Calculated properties

With r²SCAN, we obtain for a (103)-oriented Th2BiN2 surface (I4/mmm, No. 139) a surface energy σ of 0.90 J/m².
With r²SCAN, we obtain for the (101) surface of YMoN2 (C2/m) a surface energy σ of 1.06 J/m².
Calculations on a (100)-oriented Hf3CaN4 surface (Pm-3m, No. 221) with r²SCAN yield a surface energy σ of 1.30 J/m².
Calculations on a (31-1)-oriented V2Ta2C3 surface (C2/m, No. 12) with r²SCAN yield a surface energy σ of 2.09 J/m².
With r²SCAN, we obtain for the (110) surface of Au32SeS15 (P-43m) (remark: perhaps lowered by a distortion) a surface energy σ of 0.52 J/m².
With r²SCAN, we obtain for a (01-15)-oriented Ra3Sb2O8 surface (R-3m, No. 166) a surface energy σ of 0.54 J/m².
Calculations on the (103) surface of LaIr2Si2 (I4/mmm) with r²SCAN yield a surface energy σ of 1.56 J/m².
Calculations on the (310) surface of YNi4In6 (I-42m) (no spin) with r²SCAN yield a surface energy σ of 1.28 J/m².
With r²SCAN, we obtain for a (332)-oriented AlZr2 surface (I4/mcm, No. 140) a surface energy σ of 1.85 J/m².
With r²SCAN, we obtain for a (111)-oriented Al4GdLa surface (F-43m, No. 216) a surface energy σ of 1.21 J/m².
With r²SCAN, we obtain for a (013)-oriented IrTiHf surface (Imma, No. 74) a surface energy σ of 2.51 J/m².
Calculations on the (111) surface of MgZr8 (Cmcm) with PBEsol (remark: perhaps lowered by a distortion) yield a surface energy σ of 1.67 J/m².
With r²SCAN, we obtain for a (102)-oriented stannite-type SnCdCu2Te4 surface a surface energy σ of 0.37 J/m².
Calculations on a (12-30)-oriented Pt7Mg12Sr2 surface (P-6, No. 174) with r²SCAN yield a surface energy σ of 1.00 J/m².
With r²SCAN, we obtain for the (110) surface of Ti2Ru (I4/mmm) a surface energy σ of 2.20 J/m².
Calculations on the (1-10) surface of Ca7Zn24GeO32 (P1) with r²SCAN (remark: may be polar) yield a surface energy σ of 0.85 J/m².
Calculations on a (2-11)-oriented AuAg7La8O16 surface (P-1, No. 2) with r²SCAN yield a surface energy σ of 0.57 J/m².
With r²SCAN, we obtain for the (110) surface of CuZn2AlSe4 (I-4) (remark: may be polar) a surface energy σ of 0.54 J/m².
With r²SCAN, we obtain for the (100) surface of Cu9Al27BiAs17Se18 (Pmm2) (remark: may be polar) a surface energy σ of 0.68 J/m².
With r²SCAN+rVV10, we obtain for the (101) surface of Y2SnSb (Cmcm) a surface energy σ of 0.87 J/m².
With r²SCAN, we obtain for the (011) surface of rubidium peroxide (Rb2O2) (Immm, No. 71) a surface energy σ of 0.17 J/m².
Calculations on a (221)-oriented MgTb2Ge2 surface (P4/mbm, No. 127) with r²SCAN yield a surface energy σ of 1.34 J/m².
Calculations on a (021)-oriented Na16Rb8Sb8Se31S surface (Cm, No. 8) with r²SCAN yield a surface energy σ of 0.26 J/m².
With r²SCAN, we obtain for a (021)-oriented WV47N24 surface (Cm, No. 8) a surface energy σ of 2.94 J/m².